First-principles data

At the rev-vdW-DF2 level, complex of O_Se and an adjacent in-plane V_Se in a free-standing 2H-phase WSe2 monolayer (remark: not checked against measurements) shows a formation enthalpy of the neutral defect with respect to O2(g) and Se(s) of 0.82 eV. At the HSE06 hybrid DFT level, chlorine occupying one sulfur site in a single layer of 2H-MoS2 in vacuum with both in-plane lattice constants expanded by 4% (remark: depends on the cell's size; not checked against measurements) shows a formation energy in the neutral charge state with gas-phase Cl2 and α-S as references of 1.00 eV.